Calculated properties

According to PBEsol, VCu2Al (Fm-3m) has a single-crystal elastic constant C12 of 144.8 GPa, a single-crystal elastic constant C44 of 110.3 GPa, a highest spin moment of any atom of 1.202 μB and a Poisson's ratio (Voigt–Reuss–Hill average) of 0.351.

At the r2SCAN level, tetragonal RbCrSe2 (I-4m2) shows a single-crystal elastic constant C12 of 15.03 GPa, a single-crystal elastic constant C13 of 23.81 GPa, a single-crystal elastic constant C33 of 43.73 GPa, a single-crystal elastic constant C44 of 17.47 GPa, a highest spin moment of any atom of 3.129 μB and a Poisson's ratio (Voigt–Reuss–Hill average) of 0.292.

According to PBEsol, tetragonal FeRhAl2 (P4/mmm) has a single-crystal elastic constant C12 of 145.1 GPa, a single-crystal elastic constant C13 of 133.3 GPa, a single-crystal elastic constant C33 of 347.6 GPa, a single-crystal elastic constant C44 of 134.8 GPa, a highest spin moment of any atom of 0.413 μB and a Poisson's ratio (Voigt–Reuss–Hill average) of 0.255.

According to PBEsol, cubic VCu3 (Pm-3m) has a single-crystal elastic constant C12 of 137.2 GPa, a single-crystal elastic constant C44 of 81.08 GPa, a highest spin moment of any atom of 2.068 μB, a Drude plasma energy ħω_p averaged over directions of 4.541 eV, a product of resistivity and electron mean free path, averaged over directions of 9.742 10⁻¹⁶ Ω m² and a Poisson's ratio (Voigt–Reuss–Hill average) of 0.350.